Calculated properties

formula; space group; case; functional; remark; result
rhombohedral BiSbTe3; R3m, no. 160; sheet, 1 layer; r2SCAN+D3(BJ); -; "⟨dNN⟩ 3.054 Å; vertical distance between the top and bottom atoms 7.472 Å; lattice constant a 4.316 Å"
monoclinic H2V2O5(100) surface; C2/m, no. 12; 6.0 Å film; r2SCAN+D3(BJ); -; conduction band minimum below the vacuum level 4.93 eV
YTaN2O; Pnma; (100) surface, 11.4 Å film; r2SCAN+rVV10; doubtful: it includes the strain energy of another functional's geometry; surface formation energy 1.89 J m-2
tetragonal intermetallic Zr4ZnGa; P4/mcc, no. 124; -; r²SCAN; -; density of states N(E) averaged over approximately EF ± 0.4 eV 1.107 states/eV per atom
tetragonal intermetallic Pt3Ni5(110) surface; P4/mmm, no. 123; 3.8 Å film; GGA-PBEsol; -; work function φ 5.48 eV
orthorhombic Ga3NPAs(010) surface; Imm2, no. 44; 3.7 Å film; GGA-PBEsol; -; IP 4.71 eV
monoclinic Ga3Al2N2SbP2; Cm, no. 8; -; HSE; doubtful: it includes the strain energy of another functional's geometry; mixing energy relative to Ga3Al2N2P3 and Ga3Al2N2Sb3 in the Cm structure 25.25 meV/atom
trigonal Ba3SSe2; P-3m1, no. 164; -; r²SCAN; -; "lattice constant a 4.645 Å; c-axis lattice parameter 11.38 Å"
orthorhombic barium magnesium titanium oxide (BaMg2Ti2O7); Cmm2, no. 35; -; r²SCAN; -; enthalpy of formation -3.22 eV/atom
Sc5Se8; C2/m; neutral Se-on-Sc antisite (site 2 of 3), 26-atom cell, Se-rich; r²SCAN; -; formation energy E_f 0.49 eV
tetragonal lanthanum gold silicide (LaAu6Si2); P4/mmm, no. 123; neutral lanthanum self-interstitial (La(i)), 36-atom cell, from the pure elements; BEEF-vdW; doubtful: it includes the strain energy of another functional's geometry; formation energy E_f 3.43 eV
SrGa2Al6; P4/mmm; Si substituting for Al (site 2 of 3), 1 in 24; MACE-MPA-0 (machine-learned potential); -; substitution energy 0.47 eV
Cr3Mn3O8; C2/m; V substituting for Cr (site 1 of 2), 1 in 6; HISS; not the ground state; "calculated widest band gap in the vicinity of the Fermi level 3.073 eV; calculated HOMO-LUMO gap 3.073 eV; net spin magnetic moment per cell 45 Bohr magnetons; maximum atom-resolved spin moment 4.279 Bohr magnetons"
trigonal intermetallic Ti3MoRh2; P-3m1, no. 164; ruthenium at the rhodium position (RuRh) (next to 8 Ti), 1 in 12; BEEF-vdW; -; density of states N(E) averaged over approximately EF ± 0.4 eV 0.530 states/eV per atom
monoclinic strontium phosphide (SrP4); P21/c, no. 14; neutral phosphorus vacancy (VP) (4-fold site), 30-atom cell; DSH; doubtful; calculated widest band gap in the vicinity of the Fermi level 0.720 eV
BeZnSn2As4; I-4; (100) surface, 14.3 Å film; vdW-DF3-opt2; -; IP 5.04 eV
Mo2Se3Te; Pm; -; rVV10; -; enthalpy of formation -0.43 eV/atom
cubic intermetallic IrRhIn2; Fm-3m, no. 225; gold at the iridium position (AuIr), 1 in 8; r²SCAN; -; density of states N(E) averaged over approximately EF ± 0.4 eV 0.511 states/eV per atom
trigonal manganese iron silicide (MnFeSi); P3m1, no. 156; -; r²SCAN; "not the ground state; doubtful"; calculated HOMO-LUMO gap 0.000 eV
orthorhombic intermetallic Sr5CaZn6; Cmmm, no. 65; -; AM05; -; lowest optical-branch frequency at the BZ center (negative for an imaginary mode) 53.38 cm-1
tetragonal yttrium dicarbide(001) surface; I4/mmm, no. 139; 9.2 Å film; HSE; -; density of states N(E) averaged over approximately EF ± 0.2 eV 0.327 states/eV per atom
monoclinic strontium ruthenium iron oxide (Sr2RuFeO6); C2/m, no. 12; neutral iron vacancy (VFe), 40-atom cell; r²SCAN; -; "mean outward NN displacement Δr around the defect 0.132 Å; largest atomic shift in the host crystal 0.189 Å"
Ru2IrCuAl2; P4/mmm; -; r²SCAN; -; average volume per atom 13.1 Å³ per atom
AgZnVO4; I-4; (100) surface, 5.1 Å film; PBEsol+U; -; conduction band minimum below the vacuum level 4.21 eV
tetragonal chromium zinc gallium sulfide (Cr4ZnGaS8); I-4m2, no. 119; neutral chromium vacancy (VCr), 28-atom cell; PBEsol+DMFT; -; "maximum long-time d-shell magnetic moment in the paramagnetic phase 3.113 Bohr magnetons; largest instantaneous d-shell moment m_inst 3.334 Bohr magnetons"
CdHg2Zn2Te5; I-4m2; -; r²SCAN; -; mh* (harmonic average over directions) 0.125 m_e
tetragonal intermetallic RhCo2Pt(100) surface; I-4m2, no. 119; 7.4 Å film; GGA-PBEsol; -; work function φ 5.04 eV
monoclinic intermetallic Pd2Zn3Al2; C2/m, no. 12; -; r²SCAN; -; shortest interatomic distance 2.615 Å
tetragonal titanium cobalt germanide (Ti4CoGe3); I4/mcm, no. 140; (101) face, 6.6 Å film; HISS; -; density of states N(E) averaged over approximately EF ± 0.2 eV 0.497 states/eV per atom
cubic vanadium chromium manganese silicide (VCrMnSi); F-43m, no. 216; (110) face, 6.0 Å film; PBEsol+DMFT; -; "maximum long-time d-shell magnetic moment in the paramagnetic phase 2.303 Bohr magnetons; largest instantaneous d-shell moment m_inst 2.950 Bohr magnetons"
gamma-gallium selenide; -; hafnium at the gallium position (HfGa) (site 2 of 2), 1 in 14; PBEsol+SOC; -; "net spin magnetic moment per cell 0.980 Bohr magnetons; maximum atom-resolved spin moment 0.386 Bohr magnetons; largest single-atom μ_orb (magnitude) 0.118 Bohr magnetons"
face-centered cubic rhodium; -; substitutional magnesium (MgRh), 1 in 27; GGA-PBEsol; -; density of states N(E) averaged over approximately EF ± 0.4 eV 1.364 states/eV per atom